- step Ti(C<sub>2</sub>H<sub>5</sub>)Br<sub>3</sub>* + H* → TiBr<sub>3</sub>* + C<sub>2</sub>H<sub>6</sub>* on Al<sub>3</sub>Ti(110) with Al termination: rev-vdW-DF2 (remark: this method puts whole depositions too far uphill; the program warned about an electronic state) reaction energy (each species adsorbed separately) -0.29 eV
- a-Ga<sub>2</sub>O<sub>3</sub>, O atom (bonded to 3 Ga; 3.89 Å from the defect) at interstitial H (charge -1; as a hydroxyl; nearest metals Ga at 2.2 Å, Ga at 2.7 Å, Ga at 3.0 Å, Ga at 3.2 Å and Ga at 3.3 Å): HSE06 on r²SCAN geometries (remark: such values missed their lab check; a learned potential made the glass; metals trap two of the electrons, and in HSE06 such forms are almost never as stable as charge +1; includes a lasting rearrangement of the glass) quadrupole coupling C_Q of ¹⁷O 5.45 MHz
- cubic Ir (space group Fm-3m), Br interstitial (Br<sub>i</sub>), lowest-energy site, Br coordinated by 4 Ir, relative to gas-phase Br<sub>2</sub>: DFT-r2SCAN (remark: not checked against measurements; the small cell strains the interstitial, raising its energy) solution energy (without zero-point energy) 11.02 eV, solution energy (with zero-point energy) 11.08 eV
- alpha-quartz SiO<sub>2</sub> (space group P3<sub>2</sub>21), O–P defect pair (O<sub>i</sub>–P<sub>Si</sub>), charge 0, spin 1/2, about C2 symmetry, nucleus: P with 5 O at 1.57 to 1.65 Å, part of the defect, 1.57 Å from the atom with the most spin: DD-PBE0 on HSE06 geometries net spin on the atom (in its Voronoi cell) -0.024 electrons
- fcc Cu(110) with a single N adatom per supercell, slab supercell with a 108 Å² surface area per side: DFT-r2SCAN mean Cu-N bond length between added atoms and the substrate 1.99 Å
- a-InGaZnO (In:Ga:Zn = 2:1:2), Ga atom (bonded to 4 O; 3.78 Å from the defect) at an O vacancy holding two H (charge 0; as two H on metals; the missing O was bonded to 2 In, 1 Ga and 1 Zn; nearest metals Zn at 1.9 Å, In at 2.2 Å, Ga at 2.3 Å, In at 2.6 Å and Zn at 3.1 Å): LAK on r²SCAN geometries (remark: such values missed their lab check; a learned potential made the glass; includes a lasting rearrangement of the glass; the sign means little, as η is near 1) quadrupole coupling C_Q of ⁷¹Ga 9.6 MHz
- Hf<sub>0.5</sub>Zr<sub>0.5</sub>O<sub>2</sub>-on-SiO<sub>2</sub> dielectric stack on the (001) surface of silicon, O atom (bonded to 2 Si at 1.62 Å with an angle of 146°; 2.5 Å into the amorphous SiO2 from the Si/SiO2 interface at the channel's upper face) in a stack: HSE06 ΔSCF (remark: atoms' shifts narrowly missed their lab check; one small model of the interface) core-level O 1s binding-energy shift (relative to the mean line inside the amorphous SiO2 on the channel's upper face) -0.03 eV
- tetragonal NbAl<sub>3</sub> (space group I4/mmm), (211) slab, outer planes as cut: Al/Al/Nb/Al at depths of 0.0/0.4/0.8/1.3 Å, axes: 3.8 × 3.8 × 8.6 Å: optB88-vdW//rev-vdW-DF2 (remark: not checked against measurements) surface energy (at mid-range chemical potentials) 2.13 J/m2
- polar orthorhombic (Pca21) Hf0.5Zr0.5O2 with Er on 6.25% of the cation sites and compensating vacancies on 1.56% of the O sites, (001) film at +2% biaxial strain, one quasi-random Hf15Zr15Er2O63 cell: r²SCAN+rVV10 density 8.037 g/cm³, effective polar phonon frequency 282 cm-1
- gaseous Hf(OSiH2OSiH2OH)(MeCp)(CH3)2: ωB97X-D3(BJ) dipole moment 2.91 D
- monoclinic (P21/c) ZrO2 with Cd on 9.38% of the cation sites and compensating vacancies on 4.69% of the O sites, stress-free, one quasi-random Zr29Cd3O61 cell: DFT-PBEsol (remark: not checked against measurements) mean optical permittivity 5.20
- diamond-cubic Ge (space group Fd-3m), H–Sn defect pair (H<sub>i</sub>–Sn<sub>Ge</sub>), total magnetic moment 0 μB for q = +1 and 1 μB for q = 0, metastable configuration at q = +1: DD-r²SCAN (remark: one charge is never the lowest (negative U); the pair isn't bound at some charges; one charge would lose its carrier to a band; such values missed their lab check) relaxation energy (charge +1, from the geometry of charge 0) 0.04 eV, Huang Rhys factor (charge +1, from the geometry of charge 0) 3.1, effective phonon energy (charge +1, along the +1/0 configuration coordinate) 12 meV, relaxation energy (charge 0, from the geometry of charge +1) 0.05 eV, Huang Rhys factor (charge 0, from the geometry of charge +1) 3.9, effective phonon energy (charge 0, along the +1/0 configuration coordinate) 13 meV
- orthorhombic ZrO<sub>2</sub> (space group Pca2<sub>1</sub>), Ba atom occupying a Zr lattice site (Ba<sub>Zr</sub>), chemical potentials referenced to the elemental phases: DFT-HSE06 (remark: a hybrid suits this metal reservoir poorly; not checked against measurements) formation energy with Fermi level in mid gap 5.83 eV, most stable charge with Fermi level in mid gap -2 e, formation energy with Fermi level at valence band top (charge -2) 11.36 eV
- gas-phase reaction Ir(thd)(CO)2 + H2 → IrH(CO)2 + Hthd, thd: 2,2,6,6-tetramethyl-3,5-heptanedionato: transition-state theory on ωB97M(2)//PBE0-D3(BJ) (remark: not checked against measurements; the saddle lies below the separated products; oxidative addition wasn't searched) log10 of the rate per molecule in s⁻¹ under 100 Pa of the co-reactant (200 °C) -11.0, log10 of the rate per molecule in s⁻¹ under 100 Pa of the co-reactant (300 °C) -7.9, log10 of the rate per molecule in s⁻¹ under 100 Pa of the co-reactant (400 °C) -6.0
- Ru(0001) slab with an ordered (2×2) overlayer of O adatoms in threefold hcp positions (¼ monolayer), surface Ru atom (bonded to H, O and 9 Ru; 1.1 Å below the adsorbate-free surface's top heavy atom; one of 4 alike) beside the adsorbed product of the step H2 → H* + H* (H2 dissociates at a bond to H), adsorbed at a surface density of 0.99 × 10¹⁴ per cm²: r²SCAN+rVV10 (remark: the product may have lower forms) bond length Ru-H 1.89 Å, bond length Ru-O 2.01 Å, shortest bond length Ru-Ru 2.55 Å, longest bond length Ru-Ru 2.85 Å
- amorphous In-Ga-Zn oxide (In:Ga:Zn = 1:2:1), O atom (bonded to 1 In, 1 Ga and 1 Zn; 2.69 Å from the defect) at an O vacancy holding one H (charge +1; as H on metal; the missing O was bonded to 1 In, 2 Ga and 1 Zn; nearest metals Zn at 1.9 Å, In at 2.0 Å, Ga at 2.4 Å, Ga at 2.9 Å and Ga at 3.2 Å): DFT-r2SCAN (remark: such values missed their lab check; a learned potential made the glass; includes a lasting rearrangement of the glass) quadrupole coupling C_Q of ¹⁷O 4.79 MHz, field-gradient asymmetry η 0.58
- adsorbed HCN on the Si-terminated (011) facet of PtSi (axes chosen so that b < a < c): rev-vdW-DF2 (remark: this method missed its lab check on binding energies) harmonic free energy of adsorption at 10 Pa (200 °C) 0.07 eV, harmonic free energy of adsorption at 10 Pa (300 °C) 0.32 eV, harmonic free energy of adsorption at 10 Pa (400 °C) 0.57 eV
- Al + In system (two neutral atoms in free space), b = 0 trajectory on the lowest electronic state found, as a function of relative translational energy: scalar-relativistic ωB97M-V (remark: not checked against measurements) distance of closest approach (at 1000 eV) 0.532 Å, distance of closest approach (at 3000 eV) 0.360 Å
- tetragonal NbRh (space group P4/mmm), crystal structure from r2SCAN: r²SCAN + SOC + Boltzmann transport with a constant mean free path (remark: not checked against measurements; the lattice has imaginary phonons at 295 K in one or more functionals) transverse orbital magnetoresistance Δρ/ρ (averaged over three axes, with field times mean free path at 100 T nm) 0.39 %, transverse orbital magnetoresistance Δρ/ρ (averaged over three axes, with field times mean free path at 1000 T nm) 13 %, longitudinal orbital magnetoresistance Δρ/ρ (averaged over three axes, with field times mean free path at 100 T nm) 0.14 %, longitudinal orbital magnetoresistance Δρ/ρ (averaged over three axes, with field times mean free path at 1000 T nm) 5.7 %
- pseudomorphic Zn on bare TiC(100), 2 monolayers: r²SCAN+rVV10 work function 4.20 eV, shortest distance from the first layer to substrate C 2.03 Å, Bader charge per atom of the first layer 0.11 e, magnitude of the top layer's Hirshfeld spin moment per atom 0.00 μB
- electron-impact cracking of InCl<sub>3</sub>(AsH<sub>3</sub>) gas to InCl<sub>2</sub>(AsH<sub>3</sub>)⁺ + Cl + 2e⁻: CCSD(T)//ωB97X-D3(BJ) (remark: not checked against measurements) thermochemical threshold energy at 0 K 10.92 eV
- bare Mo(110) slab, O atom (in C10H14CuO4; bonded to C, and to 2 Mo of the surface; O-C 1.45 Å, O-surface Mo 2.10 to 2.18 Å) of the adsorbed product of the step Cu(acac)2 → Cu(acac)* + acac*, adsorbed at a surface density of 0.89 × 10¹⁴ per cm²: PBEsol ΔSCF on r²SCAN+rVV10 geometries (remark: its lab check passed, but had no case like this; the product may have lower forms) core-level O 1s binding energy (from the Fermi level, calibrated to one measured line) 531.31 eV
- bixbyite In<sub>2</sub>O<sub>3</sub>, vacancy on the In sublattice (V<sub>In</sub>), charge 0, spin 1/2, on the In site with 6 O at a mean 2.19 Å, about C2 symmetry, nucleus: In with 6 O at 2.13 to 2.47 Å, 2.47 Å from the atom with the most spin, mean of 2 alike: PBEsol on HSE06 geometries (remark: the isotropic part lacks core polarization) isotropic ¹¹⁵In hyperfine coupling a -36.8 MHz, axial ¹¹⁵In hyperfine coupling b (A∥ = a + 2b) 0.71 MHz
- amorphous In-Zn-O with In:Zn = 2:1, O atom (bonded to 4 In; 2.54 Å from the defect) at an O vacancy (charge +2; the missing O was bonded to 3 In and 1 Zn; nearest metals In at 2.1 Å, In at 2.2 Å, Zn at 2.3 Å, In at 2.7 Å and Zn at 3.2 Å): HSE06 on r²SCAN geometries (remark: such values missed their lab check; a learned potential made the glass; includes a lasting rearrangement of the glass) quadrupole coupling C_Q of ¹⁷O -2.54 MHz
- reaction Ru(cyclo[CH2CHCHCHCHCH])(C6H6)* → Ru(C6H6)* + cyclo[CH2CHCHCHCHCH]* on Ru/Si-terminated CsCl-type RuSi(110): harmonic transition-state theory on rev-vdW-DF2 (remark: this method missed its lab check on barriers) log10 of the forward rate constant in s⁻¹ (200 °C) 3.4, log10 of the forward rate constant in s⁻¹ (300 °C) 5.4, log10 of the forward rate constant in s⁻¹ (400 °C) 6.7, log10 of the backward rate constant in s⁻¹ (300 °C, per site at unit coverages) -6.1
- an extra Ir atom in amorphous HfSiO4, charge +1, Fermi level at mid-gap, mean over cells' lowest sites: DFT-r2SCAN (remark: not checked against measurements; a learned potential made the glass) solution energy (against bulk Ir) 3.48 eV, solution energy (against a free Ir atom) -3.62 eV
- gaseous CH2FCN⁺, doublet, cation of: fluoroacetonitrile: ωB97X-D3(BJ) zero-point energy 0.929 eV, lowest harmonic wavenumber 217 cm-1, highest harmonic wavenumber 2797 cm-1
- rutile GeO<sub>2</sub> (space group P4<sub>2</sub>/mnm), N atom occupying an O lattice site (N<sub>O</sub>): DD-RSH-CAM (remark: this method missed its lab check) highest stable charge 1 e, lowest stable charge -1 e
- non-crystalline Al<sub>2</sub>O<sub>3</sub> with 7.2 surface OH groups per square nanometer, reaction O-H* + RuCpEt(CO)2 → O-RuEt(CO)2* + CpH (RuCpEt(CO)2 = dicarbonyl(cyclopentadienyl)(ethyl)ruthenium), 1.11 nm² supercell: ωB97M-V//r²SCAN+rVV10 (remark: r2SCAN+rVV10 missed its lab check on barriers; a higher saddle may lie on the way; includes a surface proton's move; one patch of a glass that a learned potential made; the slab has a lower form) activation barrier (from the adsorbed state) 1.64 eV
- initially bare diamond(100), with symmetric dimers (2×1), after adsorbing 4.0 O per nm², reaction H2O(g) → O(surface) + H2(g), 1.01 nm² cell: r²SCAN+rVV10 (remark: this method missed its lab check on metals; a rebuilt layer, which a real surface needn't reach; its electronic state is in doubt; r2SCAN+rVV10's magnetism here may be an artefact) mean reaction energy (from zero up to this coverage) -0.43 eV
- wurtzite AlN (space group P63mc), interstitial C, net spin 0 μB at charge +2 and 1 μB at charge +1, in a metastable form at charge +2: DFT-r2SCAN (remark: the carrier changes its orbital on the way; one vibration describes it poorly; such barriers missed their lab check, and real ones can be far lower) Marcus capture barrier (hole capture at charge +1) 0.01 eV
- a-InGaZnO (In:Ga:Zn = 10:1:1), O atom (bonded to 3 In; to 4 In without the defect; 2.74 Å from the defect) at an O vacancy (charge +2; the missing O was bonded to 3 In and 1 Zn; nearest metals In at 2.5 Å, In at 2.5 Å, In at 2.6 Å, Zn at 2.7 Å and In at 3.3 Å): LAK on r²SCAN geometries (remark: such values missed their lab check; a learned potential made the glass) quadrupole coupling C_Q of ¹⁷O 2.32 MHz